Simulation summary

a-Si3N4 with an areal density of 4.3 per nm² for NH2 and 4.3 per nm² for NH, reaction N-[C6H12BO2]* + MoCl5 → N-MoCl4* + [C6H12BO2]Cl at a full inhibitor layer of pinacolborane (bound by HBpin + H* → BC6H12O2* + H2; 1.7 per nm²), 1.16 nm² periodic slab, gas held at 10 Pa by transition-state theory on HSE06-D3(BJ)//r2SCAN+rVV10 (remark: not checked against measurements; its edge-sharing tetrahedra may be unusually reactive; its electronic state is in doubt; one patch of a glass that a learned potential made; the slab has a lower form; with estimated vibrations) -> log10(r_net / s⁻¹) per site at 250 °C, competing reactions neglected -13.3, log10(r_net / s⁻¹) per site at 400 °C, competing reactions neglected -10.6, log10(r_net / s⁻¹) per site at 550 °C, competing reactions neglected -8.8
amorphous Al2O3 with 7.2 OH/nm², reaction O-H* + Ta(NMe2)5 → O-Ta(NMe2)4* + HNMe2 (Ta(NMe2)5 = pentakis(dimethylamido)tantalum), 1.11 nm² periodic slab, gas held at 10 Pa by transition-state theory on rev-vdW-DF2//r2SCAN+rVV10 (remark: this method missed its lab check on sticking probabilities; crowded by its periodic images; includes a rearrangement of the surface; one patch of a glass that a learned potential made; other bonds change too; the slab has a lower form) -> log10(r_net / s⁻¹) per site at 150 °C, competing reactions neglected 4.1, log10(r_net / s⁻¹) per site at 250 °C, competing reactions neglected 4.1, log10(r_net / s⁻¹) per site at 350 °C, competing reactions neglected 4.0, log10(r_net / s⁻¹) per site at 450 °C, competing reactions neglected 3.7
bare Ru(0001) surface, reaction Ru(EtCp)2 → C14H17Ru* + H* (by C-H scission; Ru(EtCp)2 = bis(ethylcyclopentadienyl)ruthenium) at a full inhibitor layer of butanal (bound by butanal → C4H7O* + ½ H2; 3.8 per nm²), less one molecule per cell,, 1.57 nm² periodic slab, gas held at 10 Pa by transition-state theory on r2SCAN+rVV10 (remark: not checked against measurements; assumes that the H is carried off; the inhibitors move aside, over an unknown barrier; with estimated vibrations) -> log10(r_net / s⁻¹) per site at 150 °C, competing reactions neglected 4.2, log10(r_net / s⁻¹) per site at 250 °C, competing reactions neglected 4.1, log10(r_net / s⁻¹) per site at 350 °C, competing reactions neglected 4.1
amorphous HfO2 with 6.7 OH/nm², reaction [C2H3O2]* + HfCl4 → Cl* + [C2H3O2]HfCl3* at a full inhibitor layer of acetic acid (bound by AcOH + OH* → C2H3O2* + H2O; 6.7 per nm²), less one molecule per cell,, 1.19 nm² periodic slab, gas held at 10 Pa by transition-state theory on ωB97M-V//r2SCAN+rVV10 (remark: not checked against measurements; an unconfirmed saddle; in the adsorbed product the ligand only bridges to the surface; one patch of a glass that a learned potential made; the product can fall back, so it assumes a further step that takes 1 s; with estimated vibrations) -> log10(r_net / s⁻¹) per site at 150 °C, competing reactions neglected -3.9, log10(r_net / s⁻¹) per site at 250 °C, competing reactions neglected -0.9, log10(r_net / s⁻¹) per site at 350 °C, competing reactions neglected -0.4
methylated amorphous SiO2 (a model of SiOCH), with 2.8 Si-CH3 and 1.4 OH per nm², reaction O-H* + Ru(tmm)(CO)3 → O-Ru(CO)3(tmm·H)* (Ru(tmm)(CO)3 = tricarbonyl(trimethylenemethane)ruthenium) at a full inhibitor layer of butylphosphonic acid (bound by BuPO3H2 + OH* → PC4H10O3* + H2O; 0.7 per nm²), 1.45 nm² cell, gas at 10 Pa by transition-state theory on ωB97M-V//r2SCAN+rVV10 (remark: not checked against measurements; one patch of a glass that a learned potential made; the product can fall back, so it assumes a further step that takes 1 s; the slab may have a lower form; with estimated vibrations) -> log10(r_net / s⁻¹) per site at 150 °C, competing reactions neglected -14.2, log10(r_net / s⁻¹) per site at 250 °C, competing reactions neglected -12.8, log10(r_net / s⁻¹) per site at 350 °C, competing reactions neglected -12.9
bare W(110) surface, reaction SiH2(NEt2)2 → SiH(NEt2)2* + H* (SiH2(NEt2)2 = bis(diethylamino)silane) at a full inhibitor layer of aniline (bound by aniline → C6H6N* + ½ H2; 2.0 per nm²), less one molecule per cell,, 1.48 nm² periodic slab, gas held at 10 Pa by transition-state theory on r2SCAN+rVV10 (remark: not checked against measurements; assumes that the H is carried off; with estimated vibrations) -> log10(r_net / s⁻¹) per site at 150 °C, competing reactions neglected 4.3, log10(r_net / s⁻¹) per site at 250 °C, competing reactions neglected 4.2, log10(r_net / s⁻¹) per site at 350 °C, competing reactions neglected 4.2
bare Mo(110) surface, reaction Mo(NMe2)4 → Mo(NMe2)3* + NMe2* (Mo(NMe2)4 = tetrakis(dimethylamido)molybdenum) at a full inhibitor layer of acetic acid (bound by AcOH → C2H3O* + O* + ½ H2; 3.9 per nm²), less one molecule per cell,, 1.54 nm² periodic slab, gas held at 10 Pa by transition-state theory on optB88-vdW//r2SCAN+rVV10 (remark: not checked against measurements; each molecule is taken to wait as the bound ion; its electronic state is in doubt; the adsorbed precursor is ionized, so this holds only at about one per cell; the product can fall back, so it assumes a further step that takes 1 s; with estimated vibrations) -> log10(r_net / s⁻¹) per site at 150 °C, competing reactions neglected 0.9, log10(r_net / s⁻¹) per site at 250 °C, competing reactions neglected 0.2, log10(r_net / s⁻¹) per site at 350 °C, competing reactions neglected -1.4
bare Cu(111) surface, reaction Ru(EtCp)(NC4H4) → Ru(EtCp)* + NC4H4* (Ru(EtCp)(NC4H4) = (ethylcyclopentadienyl)(pyrrolyl)ruthenium), 0.88 nm² periodic slab, gas held at 10 Pa by transition-state theory on r2SCAN+rVV10 (remark: this method missed its lab check on sticking probabilities; a lower, reacted state exists; crowded by its periodic images; the product can fall back, so it assumes a further step that takes 1 s) -> log10(r_net / s⁻¹) per site at 150 °C, competing reactions neglected -3.4, log10(r_net / s⁻¹) per site at 250 °C, competing reactions neglected -2.6, log10(r_net / s⁻¹) per site at 350 °C, competing reactions neglected -3.6, log10(r_net / s⁻¹) per site at 450 °C, competing reactions neglected -4.8
clean (100) surface of TiN, reaction Ru(dmbd)(CO)3 → Ru(dmbd)(CO)2* + CO* (Ru(dmbd)(CO)3 = tricarbonyl(2,3-dimethylbutadiene)ruthenium) at a full inhibitor layer of trimethoxy(propyl)silane (bound by Si(nPr)(OMe)3 → SiC5H13O2* + CH3O*; 1.7 per nm²), 1.78 nm² periodic slab, gas held at 10 Pa by transition-state theory on optB88-vdW//r2SCAN+rVV10 (remark: not checked against measurements; an unconfirmed saddle; its electronic state is in doubt; the product can fall back, so it assumes a further step that takes 1 s; with estimated vibrations) -> log10(r_net / s⁻¹) per site at 150 °C, competing reactions neglected -17.1, log10(r_net / s⁻¹) per site at 250 °C, competing reactions neglected -16.9, log10(r_net / s⁻¹) per site at 350 °C, competing reactions neglected -16.8